crystal, space group, case, method, remark, result
PdSrH₆, "R-3m, #166", -, PET-MAD-S 1.6 (machine-learned potential), -, frequency of the lowest Γ-point optical mode (negative values denote imaginary frequencies) 115.4 cm^-1
BiNiHf, "F-43m, #216", +3% (110) biaxial strain, DFT-HSE06, -, frequency of the lowest Γ-point optical mode (negative values denote imaginary frequencies) 118.6 cm^-1
Al4GaN5, Immm, -1.2% biaxial strain in the (001) plane, DFT-PBEsol, -, "frequency of the lowest Γ-point optical mode (negative values denote imaginary frequencies) 172.0 cm^-1; orientationally averaged electronic relative permittivity εr,∞ 5.565; orientationally averaged refractive index in the long-wavelength limit 2.359"
ordered Mg₀.₅Cd₀.₅Sc, "P4/mmm, #123", lattice fixed to that of MgSc₂In, DFT-r2SCAN, -, frequency of the lowest Γ-point optical mode (negative values denote imaginary frequencies) 120.1 cm^-1
SbTeCl, C2/m, on the lattice of SbSeCl, rVV10, -, frequency of the lowest Γ-point optical mode (negative values denote imaginary frequencies) 40.95 cm^-1
MoAgLiO₄, "I-4, #82", -, DFT (LDA), -, frequency of the lowest Γ-point optical mode (negative values denote imaginary frequencies) 71.37 cm^-1
AgSrSi₃, "I4mm, #107", -1.2% (110) biaxial strain, PET-MAD-S 1.6 (machine-learned potential), -, frequency of the lowest Γ-point optical mode (negative values denote imaginary frequencies) 93.37 cm^-1
ZnSr₂BaTe₄, "P2/m, #10", -, DFT-PBEsol, -, frequency of the lowest Γ-point optical mode (negative values denote imaginary frequencies) -60.54 cm^-1
AuRb₄Br₃, "Cmmm, #65", lattice fixed to that of Cs₄AuBr₃, vdW-DF-cx, -, frequency of the lowest Γ-point optical mode (negative values denote imaginary frequencies) 29.12 cm^-1
VHfSi₂O₇, "C2, #5", pressure: 3 GPa, DFT-HSE06, -, frequency of the lowest Γ-point optical mode (negative values denote imaginary frequencies) 140.9 cm^-1
In5PSb4, R3m, -1.5% biaxial strain in the (0001) plane, MACE-MPA-0 (machine-learned potential), -, frequency of the lowest Γ-point optical mode (negative values denote imaginary frequencies) 24.72 cm^-1
Ti3Cu4, I4/mmm, "+2% biaxial strain in the (001) plane, other dimensions held", PET-OMat-S (machine-learned potential), -, frequency of the lowest Γ-point optical mode (negative values denote imaginary frequencies) 105.8 cm^-1
Al6N5P, P31m, -, DFT-r2SCAN, -, "frequency of the lowest Γ-point optical mode (negative values denote imaginary frequencies) 211.2 cm^-1; average lattice thermal conductivity at 300 K 81.27 W/mK; lattice thermal conductivity κ⊥ (normal to c) at 300 K 78.58 W/mK; κL,c(300 K) 86.65 W/mK; direction-averaged lattice contribution to the thermal conductivity at 300 K with every element isotopically pure 81.30 W/mK"
Mg3CdO4, P4/nmm, -, SevenNet-0 (machine-learned potential), -, frequency of the lowest Γ-point optical mode (negative values denote imaginary frequencies) 60.59 cm^-1
ordered Zr₀.₂₅Ti₀.₇₅S₂, "R-3m, #166", pressure: 6 GPa, DFT-r2SCAN, doubtful, frequency of the lowest Γ-point optical mode (negative values denote imaginary frequencies) 33.50 cm^-1
AuBr (gold(I) bromide), "Cmme, #67", -, DFT (LDA), -, frequency of the lowest Γ-point optical mode (negative values denote imaginary frequencies) 40.00 cm^-1